Crystal & Space group & Case & Functional & Result & experiment \\
\hline
SbC2N2H5F6 & P21/c & - & r2SCAN+rVV10 & density 2.87 g/cm³; energy above competing phases 142 meV/atom; cohesive energy 4.08 eV/atom & - \\
chalcopyrite-type zinc germanium phosphide & - & - & r²SCAN & density 4.17 g/cm³; energy above competing phases -40 meV/atom; cohesive energy 3.32 eV/atom & density 4.17 g/cm³ (chalcopyrite) \\
Hf3Tc2Pt & P4/mmm & - & r²SCAN & density 14.67 g/cm³; energy above competing phases -11 meV/atom; cohesive energy 7.03 eV/atom; states at Fermi level 0.26 per eV per atom & - \\
CuScSe2 & P3m1 & - & r²SCAN & density 5.29 g/cm³; energy above competing phases 12 meV/atom; cohesive energy 4.53 eV/atom & CuScSe2 (trigonal, P-3): density 5.39 g/cm³ (X-ray) \\
palladium tantalum nitride PdTa11N12 & R32 & without spin polarization & r²SCAN & density 14.49 g/cm³; cohesive energy 7.37 eV/atom; states at Fermi level 0.165 per eV per atom & - \\
PbTe3 & P4/mmm & - & HSE06+D3 & density 7.81 g/cm³; energy above competing phases 76 meV/atom & - \\
Pr3Si2O7Cl3 & P21 & - & r2SCAN+rVV10 & density 4.87 g/cm³; energy above competing phases -3 meV/atom & - \\
Ga(SH)S & Pca21 & - & r2SCAN+rVV10 & density 3.00 g/cm³; energy above competing phases 12 meV/atom; cohesive energy 3.43 eV/atom & - \\
W2Al3Ge & P1 & - & r²SCAN & density 9.61 g/cm³; energy above competing phases 48 meV/atom; cohesive energy 5.19 eV/atom; states at Fermi level 0.23 per eV per atom & - \\
YAsS & Pnma & - & r2SCANh & density 5.22 g/cm³; energy above competing phases -47 meV/atom & - \\
praseodymium orthotantalate & P21/c & - & r2SCAN+rVV10 & density 8.03 g/cm³; energy above competing phases 11 meV/atom & - \\
Sc2N & P-3m1 & - & r²SCAN & density 3.57 g/cm³; cohesive energy 5.70 eV/atom; states at Fermi level 0.443 per eV per atom & - \\
copper cadmium chromium oxide Cu32Cd15CrO64 & C2 & - & r2SCAN+U & density 6.72 g/cm³; energy above competing phases 27 meV/atom; states at Fermi level 0.09 per eV per atom & - \\
K3SbS4 & Cmc21 & - & r2SCAN+rVV10 & density 2.69 g/cm³; energy above competing phases -42 meV/atom; cohesive energy 3.31 eV/atom & - \\
mercury titanium nitride HgTi6N4 & Cmcm & - & r2SCAN+rVV10 & density 7.02 g/cm³; energy above competing phases 73 meV/atom; cohesive energy 6.02 eV/atom; states at Fermi level 0.37 per eV per atom & - \\
Ti2Ga2Al & P4/m & - & r²SCAN & density 5.60 g/cm³; energy above competing phases 8 meV/atom; cohesive energy 4.22 eV/atom; states at Fermi level 0.55 per eV per atom & - \\
Na5P3O10 & C2/c & - & r2SCAN+rVV10 & density 2.70 g/cm³; energy above competing phases -3 meV/atom; cohesive energy 4.94 eV/atom & Na5P3O10 (phase not stated): density 2.52 g/cm³ \\
intermetallic In2Sn5Bi2 & C2/m & - & r2SCAN+rVV10 & density 8.18 g/cm³; energy above competing phases 162 meV/atom; cohesive energy 2.94 eV/atom; states at Fermi level 0.46 per eV per atom & - \\
zinc tantalum nitride Zn2TaN3 & Pmc21 & - & r2SCAN+rVV10 & density 7.70 g/cm³; energy above competing phases 118 meV/atom; cohesive energy 4.95 eV/atom & - \\
LiCo2P5O15 & Pc & - & r2SCAN+U & density 3.14 g/cm³; energy above competing phases 25 meV/atom & - \\
barium nickel oxide Ba3NiO4 & R-3c & - & r²SCAN & density 6.02 g/cm³; energy above competing phases 40 meV/atom; cohesive energy 5.14 eV/atom & - \\
Ti7Nb8C16Sb & P-1 & without spin polarization & r²SCAN & density 6.61 g/cm³; cohesive energy 7.13 eV/atom; states at Fermi level 0.336 per eV per atom & - \\
bismuth indium tin selenide Bi3InSn2Se8 & C2/m & - & r2SCAN+rVV10 & density 6.74 g/cm³; energy above competing phases 8 meV/atom; cohesive energy 3.24 eV/atom & density 6.954 g/cm³ (monoclinic, calculated from X-ray cell) \\
sodium indium tungstate & P2/c & - & r²SCAN & density 7.11 g/cm³; energy above competing phases -33 meV/atom; cohesive energy 5.76 eV/atom & density 7.01 g/cm³ (single crystal) \\
iron arsenic sulfide & P21/c & - & r²SCAN & density 6.34 g/cm³; energy above competing phases 4 meV/atom; cohesive energy 3.85 eV/atom & density 6.07 g/cm³ (arsenopyrite, natural mineral) \\
C15 NbCo2 & Fd-3m & - & r²SCAN & density 8.99 g/cm³; energy above competing phases 15 meV/atom; cohesive energy 5.36 eV/atom; states at Fermi level 0.69 per eV per atom & - \\
thallium samarium sulfide TlSmS2 & R-3m & - & r²SCAN & density 6.34 g/cm³; energy above competing phases -23 meV/atom & - \\
Bi4GeTe6S & P-3m1 & - & r2SCAN+rVV10 & density 7.33 g/cm³; energy above competing phases 18 meV/atom; cohesive energy 2.95 eV/atom & - \\
Zn2Ni3SbO8 & P4332 & - & r²SCAN & density 6.20 g/cm³; energy above competing phases -18 meV/atom; cohesive energy 4.45 eV/atom & - \\
SrMn4O8 & P21/c & - & r²SCAN & density 4.80 g/cm³; energy above competing phases 4 meV/atom; cohesive energy 5.17 eV/atom & - \\
intermetallic Ba5Mg4Au4 & C2/m & - & r²SCAN & density 5.77 g/cm³; energy above competing phases 17 meV/atom; cohesive energy 2.90 eV/atom; states at Fermi level 0.71 per eV per atom & - \\
intermetallic Ba6Ir & Pnma & - & r²SCAN & density 4.12 g/cm³; energy above competing phases -41 meV/atom; cohesive energy 2.96 eV/atom; states at Fermi level 0.61 per eV per atom & - \\